DFT results

[DFT (r2SCAN)] amorphous In-Ga-Zn-O (In:Ga:Zn = 3:2:1), Ga atom (bonded to 5 O; to 4 O without the defect; 2.36 Å from the defect) at interstitial H (charge -1; as a hydroxyl; nearest metals Ga at 2.4 Å, Ga at 2.5 Å, Zn at 2.5 Å, In at 2.7 Å and In at 2.7 Å) (remark: not checked against measurements; a learned potential made the glass; it may ionize in a larger cell; metals trap two of the electrons, and in HSE06 such forms are almost never as stable as charge +1; without the cell's charged background, about 0.2 eV higher per unit of positive charge; with the core hole its sign may differ): initial-state contribution to the Ga 1s binding energy shift from the average over Ga atoms in the defect-free film = 0.25 eV, defect-induced initial-state shift in the Ga 1s binding energy of the same atom = -0.05 eV
[hybrid DFT (HSE06)] Y,V-codoped polar orthorhombic ZrO2 (Pca2₁) with 6.25% Y and 6.25% V on the cation sites, zero stress, one Zr28Y2V2O64 special quasirandom structure (SQS) (remark: not checked against measurements; the polar phase is strongly distorted): direction-averaged optical permittivity = 4.70
[hybrid DFT (HSE06)] rhombohedral YOF, Se-on-O substitution (remark: an unsure finite-size correction; the host's gap may be too narrow): (6+/4+) defect level above the top of the valence band = 1.65 eV, (6+/4+) defect level below the bottom of the conduction band = 4.99 eV
[r2SCAN+rVV10] otherwise clean GaN(10-10), reaction H* + H* → H2(g) (recombinative desorption) at two bonded surface atoms (B-H and N-H), 1.32 nm² cell: net charge of the reacting B atom from Bader analysis of the transition state = 2.23 e, net charge of the reacting N atom from Bader analysis of the transition state = -1.81 e